[r2SCAN+rVV10] KNO3(11-20) on top of CuGaSe2(101), fit 2: interface separation energy = 0.253 J m-2, shortest nearest-neighbor distance across the interface = 2.02 angstrom, interface dipole Δ = -0.903 eV
[r2SCAN+rVV10] Bi2O3(11-1) on top of YOF(0001): interface separation energy = 0.455 J m-2, shortest nearest-neighbor distance across the interface = 2.56 angstrom, interface dipole Δ = -0.469 eV